First-principles data

Within r2SCAN, hexagonal Ir6TiW [No. 187] is found to have a bare plasma frequency ω_pl of 4.76 eV, an rms electron group velocity at E_F of 5.97 ×10⁵ m/s, a product of electrical resistivity ρ and carrier mean free path λ of 13.5 ×10⁻¹⁶ Ω m², a smallest principal plasma frequency of 4.42 eV, a largest intraband plasma frequency of 5.37 eV and a resistivity scaling figure of merit ρλ for the best axis of 10.3 ×10⁻¹⁶ Ω m². Within r2SCAN+rVV10, monoclinic Cs3HoNd2Te6 [No. 12] is found to have an electron density-of-states effective mass of 1.2 m_e, a conduction-band effective DOS at 300 K of 3.4e+19 cm⁻³, a splitting between the lowest and second-lowest conduction bands of 0.26 eV, a hole mass of 0.55 m_e, a m*_DOS,h of 1.1 m_e and an effective density of states at the valence band edge at 300 K of 2.8e+19 cm⁻³. Nb3ZnC2 [P63/mmc] was studied in r2SCAN, where its absorption cross section per unit volume of a small sphere in water from 400 to 700 nm equals 12 μm²/μm³ and its absorption cross section per unit volume of a small sphere in water from 700 to 1350 nm equals 3.4 μm²/μm³. Within r2SCAN, orthorhombic CClLa2N3 [No. 65] is found to have a pressure coefficient of the band gap dE_g/dP of 1.8 meV/GPa, a calculated derivative of the band gap with respect to ln V of -0.14 eV, a calculated direct-gap volume deformation potential a_V of -0.82 eV and a B of 77.3 GPa. Within r2SCAN+rVV10, tetragonal Cu5S2Se [No. 139] is found to have a mean Bader charge on copper atoms of 0.39 e, a mean Bader charge on selenium atoms of -0.68 e and a mean Bader charge on sulfur atoms of -0.63 e. monoclinic Cl3Sc2 [No. 12] was studied in r2SCAN+rVV10 shifted to the HSE06 gap, where its refractive index (589 nm, nearly ⊥ ab plane) equals 1.50, its index of refraction along b at a wavelength of 589 nm equals 1.91 and its refractive index n at 6° from [100] (λ = 589 nm) equals 1.84. Within r2SCAN, monoclinic La3NiPd2 [No. 11] is found to have a closest Ni–Pd contact distance of 2.91 Å, a d_NN(Pd–Pd) of 2.96 Å, a closest La–Ni contact distance of 3.01 Å and a closest La–Pd contact distance of 3.05 Å. Within r2SCAN, monoclinic Bi2Li3S6Y [No. 12] is found to have an electron effective mass along a direction 2° from [100] of 0.34 m_e, a m_e* along b of 0.37 m_e and an electron effective mass in a direction tilted 2 degrees from the perpendicular to the ab plane of 4.7 m_e.